We ran PET-OMat-S (machine-learned potential) on Pt3AuPd2Cu6 (I4mm) and found that its transverse wave speed cT in a polycrystalline solid is 1.856 km s⁻¹ and its θD^el is 259.1 K. We ran HISS on the neutral germanium vacancy (10-fold site) in PdNi2Ge4 (#166) (cell size N_atoms = 28) and found that its density of states within about 0.4 eV of the Fermi energy is 0.253 states/eV per atom. When the AuInSn2 (11-20) surface (#160) (d_slab = 6.5 Å) is calculated with GGA-PBEsol, the calculated band gap Eg is 0.00 eV. We ran MS-PBEl on SrCa3O4 (#221) and found that its calculated widest band gap in the vicinity of the Fermi level is 3.901 eV and its calculated gap between the highest occupied and lowest unoccupied levels is 3.901 eV. We ran GGA-PBEsol on Y4Ga2Sn3Ge (#8) and found that its vL (polycrystal) is 4.257 km s⁻¹, its transverse wave speed cT in a polycrystalline solid is 2.284 km s⁻¹ and its θD^el is 264.1 K. When substitutional tungsten on the aluminum site (4-fold site) in rhombohedral aluminum carbide (#166) (1 of 28 replaced) is calculated with r²SCAN, the a-axis length is 3.352 angstrom, the cell parameter along the c axis is 24.84 angstrom, the average distance from the impurity site to the 4 nearest atoms is 2.133 angstrom and the volume change per atom is 0.462 %. When Cs2Ca2PAs (#99) is calculated with OFR2, the calculated widest band gap in the vicinity of the Fermi level is 1.768 eV and the calculated gap between the highest occupied and lowest unoccupied levels is 1.768 eV. When substitutional bromine on the tellurium site (site 1 of 4) in Cd7Se3Te4 (#160) (1 of 12 replaced) is calculated with GGA-PBEsol, the ΔE_sub is 0.04 eV. When the (100) surface of Ca2MgSe3 (Immm) (6.1 Å film) is calculated with r2SCAN+D3(BJ)-ATM, the calculated minimum direct energy gap is 0.897 eV. We ran HSE on Ca substituting for Ba (14-fold site) in Ba3Ag2 (R-3) (1 in 18) and found that its ΔE_sub is -0.18 eV. We ran HSE on the MgZn2S3 (010) surface (#44) (d_slab = 11.6 Å) and found that its calculated minimum direct energy gap is 3.796 eV. We ran r2SCAN+D3(BJ) on substitutional vanadium on the zirconium site in ZrTeSe4 (#10) (1 of 4 replaced) and found that its a-axis length is 6.102 angstrom, its b-axis lattice constant is 3.807 angstrom, its cell parameter along the c axis is 6.776 angstrom, its average distance from the impurity site to the 6 nearest atoms is 2.564 angstrom and its volume change per atom is -2.223 %. We ran MS0 on the CeCrS3 (010) surface (#62) (d_slab = 7.4 Å) (remark: doubtful: it includes the strain energy of another functional's geometry) and found that its surface formation energy is 0.86 J/m². We ran r²SCAN on Nb substituting for Ta in Mg3TaPd4 (P4/mmm) (1 in 4) and found that its density of states within about 0.4 eV of the Fermi energy is 0.404 states/eV per atom. When Ta8RuAlC6 (#187) is calculated with r2SCAN-L, the density of states within about 0.4 eV of the Fermi energy is 0.365 states/eV per atom. When substitutional phosphorus on the nitrogen site in baddeleyite-type TaNO (6.25% P substitution) is calculated with HSE, the calculated widest band gap in the vicinity of the Fermi level is 2.207 eV and the calculated gap between the highest occupied and lowest unoccupied levels is 2.207 eV. Experimentally, undoped TaNO (P21/c) has a band gap of 2.4 eV (powder, metal-loaded photocatalyst). When CsAsS3 (#71) is calculated with PET-MAD-S 1.6 (machine-learned potential), the θD^el is 130.3 K. When Sn5Ge5Si6 (Cm) is calculated with r²SCAN, the E_form is 0.14 eV atom⁻¹. We ran GGA-PBEsol on lutetium pyrogermanate (#12) and found that its ⟨ε∞⟩ is 3.588 and its n∞ (orientational average) is 1.894. We ran HSE on substitutional gold on the platinum site in Rb3PtH5 (#127) (1 of 4 replaced) and found that its calculated widest band gap in the vicinity of the Fermi level is 2.798 eV, its calculated gap between the highest occupied and lowest unoccupied levels is 0.702 eV, its total spin moment per cell is 1 μB and its maximum spin magnetic moment on a single atom is 0.026 μB. We ran PET-MAD-S 1.6 (machine-learned potential) on La2Cu2GeSn (P-6m2) and found that its elastic modulus C44 is 37.87 GPa, its νH is 0.274, its vL (polycrystal) is 4.055 km s⁻¹, its transverse wave speed cT in a polycrystalline solid is 2.264 km s⁻¹ and its θD^el is 261.6 K. When Mo substituting for Cd in CdAs2 (I4122) (1 in 16) is calculated with GGA-PBEsol (remark: doubtful), the ΔE_sub is 2.79 eV. We ran r²SCAN on substitutional scandium on the niobium site in 2H-niobium disulfide (12.5% Sc substitution) (remark: doubtful: the cells may differ in a second way, such as a distortion that only some of them made, so their differences needn't come from the stated change) and found that its density of states within about 0.4 eV of the Fermi energy is 0.512 states/eV per atom. We ran vdW-DF2 on MgW4Ir5 (#123) and found that its density of states within about 0.2 eV of the Fermi energy is 0.478 states/eV per atom.